DFT results

According to WC, rhombohedral CsGeCl3 in R3m ((0001)-plane biaxial strain: +1.5%) has a strain-induced change in total energy of 0.353 meV/atom and an average in-plane stress (tensile positive) of 0.356 GPa.
According to PBE+D3(BJ), wurtzite BN ((0001)-plane biaxial strain: -0.75%) has a strain-induced change in total energy of 2.533 meV/atom and an average in-plane stress (tensile positive) of -8.405 GPa.
At the PBEsol level, rhombohedral KLuS2 in R-3m ((10-10)-plane biaxial strain: -3%) shows a strain-induced change in total energy of 14.60 meV/atom and an average in-plane stress (tensile positive) of -3.394 GPa.
At the GFN1-xTB (tight binding) level, Ga3PAs2 in P3m1 (-2% uniaxial strain along [1-100]) shows a strain-induced change in total energy of 2.655 meV/atom and a uniaxial stress σ (positive in tension) of -1.831 GPa.
At the PET-MAD-S 1.6 (machine-learned potential) level, monoclinic SnGeSi6 in Cm (+1.6% (010) biaxial strain, out-of-plane dimension fixed) shows a strain-induced change in total energy of 6.361 meV/atom and an average in-plane stress (tensile positive) of 2.816 GPa.
At the MACE-MPA-0 (machine-learned potential) level, a freestanding sheet of MnBr2 (biaxially strained in plane by +1.5%) shows a strain-induced change in total energy of 2.688 meV/atom and an avg. in-plane σ2D (tension > 0) of 0.631 N/m.
At the PBE level, tetragonal YScN2 in P4/mmm ([100] axis strained uniaxially by -1.5%) shows a strain-induced change in total energy of 3.055 meV/atom and a uniaxial stress σ (positive in tension) of -4.944 GPa.
According to PET-MAD-S 1.6 (machine-learned potential), 4H-ZnS ((0001)-plane biaxial strain: +0.75%) has a strain-induced change in total energy of 1.040 meV/atom and an average in-plane stress (tensile positive) of 1.124 GPa.